DFT results

crystal & space group & theory & remark & E_mix (ref. AgHgAsS3 and AgCdAsS3, both Cc) [meV/atom] \\
\hline
HgCdAg2As2S6 & No. 1 & WC & doubtful: it includes the strain energy of another functional's geometry & -0.188 \\